First-principles data

| Crystal | Space group | Functional | Density of states N(E) averaged over approximately EF ± 0.4 eV [states/eV per atom] |
|---|---|---|---|
| ZrNbMo2S8 | P-6m2, No. 187 | vdW-DF3-opt1 | 0.322 |
| NiPtSi4 | P21212, No. 18 | optB88-vdW | 0.365 |